DFT results

Within r2SCAN+rVV10 with HSE06 band edges, Aem2 Ta3S2(010) on Cmc21 Si2N2O(100) (remark: this method failed a lab check: a barrier's change between two metals on one substrate) is found to have an electron barrier of 3.67 eV and a hole barrier of 2.98 eV.

Within r2SCAN with hybrid band edges, a-Sc₀.₉Al₀.₁O₁.₅ on a GaN substrate (remark: a learned potential made the glass; this method failed a lab check: barrier for electrons) is found to have an electron barrier of 1.867 eV.

a P6₃/mmc Ti₂AlC(0001) contact on Fd3̄m MgRh₂O₄(111) was studied in r2SCAN+rVV10 with HSE06 band edges (remark: this method failed a lab check: a barrier's change between two metals on one substrate), where its electron barrier equals 0.38 eV and its hole barrier equals 2.73 eV.

Within r2SCAN+rVV10 with HSE06 band edges, a Fm3̄m ScSb(100) contact on Fm3̄m CrN(100) (remark: this method failed a lab check: a barrier's change between two metals on one substrate) is found to have an electron barrier of 0.52 eV and a hole barrier of 1.10 eV.

the interface of CoSi2(111) on Si(111), type B was studied in HSE06 (remark: an idealized interface; the same calculation in r2SCAN failed its lab check), where its electron barrier equals 0.71 eV and its hole barrier equals 0.45 eV.

a Pnma Ni₂Si(001) contact on Pnma SrCaSi(100) was studied in r2SCAN+rVV10 with HSE06 band edges (remark: this method failed a lab check: a barrier's change between two metals on one substrate), where its electron barrier equals 0.42 eV and its hole barrier equals 0.42 eV.

Within r2SCAN+rVV10 with HSE06 band edges, a Fm3̄m TaC(100) contact on P6₃/m Si₃N₄(101̄0) (remark: this method failed a lab check: a barrier's change between two metals on one substrate) is found to have an electron barrier of 3.85 eV and a hole barrier of 1.94 eV.

the rock salt-type KBr(001)/Zr(0001) interface was studied in r2SCAN+rVV10 with HSE06 band edges, where its electron barrier equals 1.20 eV.

Within r2SCAN with hybrid band edges, a-Be₀.₇La₀.₃O₁.₁₅ on a GaN substrate (remark: a learned potential made the glass; this method failed a lab check: barrier for electrons) is found to have an electron barrier of 2.106 eV.

the antifluorite-type Na₂O(111)/Tl(0001) interface was studied in r2SCAN+rVV10 with HSE06 band edges, where its electron barrier equals 1.61 eV.

a Pm3̄m CuAu₃(110) contact on Fd3̄m MgAl₂O₄(110) was studied in r2SCAN+rVV10 with HSE06 band edges (remark: this method failed a lab check: a barrier's change between two metals on one substrate), where its electron barrier equals 3.76 eV and its hole barrier equals 3.51 eV.

Within r2SCAN with HSE06 band edges, a GdSi contact on AlN(101̄0) (remark: this method failed its lab check; 4f levels left out) is found to have an electron barrier of 2.49 eV and a hole barrier of 3.12 eV.

Within r2SCAN with HSE06 band edges, a TiN contact on Si(111) (remark: this method failed its lab check) is found to have an electron barrier of 0.46 eV and a hole barrier of 0.66 eV. In experiments on TiN on Si, the Schottky barrier for electrons is 0.488 eV (n-type) and the Schottky barrier for holes is 0.57 eV ((111) face, p-type, I-V).

Within r2SCAN with HSE06 band edges, an ErGa₃ contact on 4H-SiC(0001̄) (remark: this method failed its lab check; 4f levels left out) is found to have an electron barrier of 1.73 eV and a hole barrier of 1.40 eV.

a P6₃/mmc Hf(101̄0) contact on Cmc2₁ Si₂N₂O(110) was studied in r2SCAN+rVV10 with HSE06 band edges (remark: this method failed a lab check: a barrier's change between two metals on one substrate), where its electron barrier equals 3.11 eV and its hole barrier equals 3.54 eV.

Within r2SCAN with HSE06 band edges, HfC on O-terminated diamond(001) (remark: this method failed its lab check) is found to have an electron barrier of 3.23 eV and a hole barrier of 2.07 eV.

a PtAl₂ contact on 3C-SiC(001) was studied in r2SCAN with HSE06 band edges (remark: this method failed its lab check), where its electron barrier equals 0.97 eV and its hole barrier equals 1.26 eV.

a F4̄3m NiMnSb(110) contact on Fddd Ag₂SO₄(011) was studied in r2SCAN+rVV10 with HSE06 band edges (remark: this method failed a lab check: a barrier's change between two metals on one substrate), where its electron barrier equals 1.01 eV and its hole barrier equals 2.16 eV.

the La-terminated X1 oxyorthosilicate-type La₂SiO₅(010)/Re(0001) interface was studied in r2SCAN+rVV10 with HSE06 band edges, where its electron barrier equals 2.30 eV.

Within r2SCAN with HSE06 band edges, ScIr on Ge(110) (remark: this method failed its lab check) is found to have an electron barrier of 0.44 eV and a hole barrier of 0.22 eV.

ML InSe/RhTe₂ was studied in r2SCAN+rVV10 with HSE06 band edges (remark: this method failed a lab check: a barrier's change between two contacts, against spectra), where its electron barrier equals 0.839 eV and its hole barrier equals 1.573 eV.

the TiO2-terminated cubic perovskite-type BaTiO₃(001)/Cu(111) interface was studied in r2SCAN+rVV10 with HSE06 band edges, where its electron barrier equals 0.02 eV.

Ir(001) on TiO2-ended BaTiO3(001) (cubic perovskite structure) was studied in r2SCAN+rVV10 with HSE06 band edges, where its electron barrier equals 0.39 eV.

Within r2SCAN with HSE06 band edges, Al on AlSb(110) (remark: this method failed a lab check: a barrier's change between two contacts on one III–V crystal; this method failed a lab check: a barrier's change between two nitrides or other such compounds on Si or Ge) is found to have an electron barrier of 0.90 eV and a hole barrier of 0.68 eV.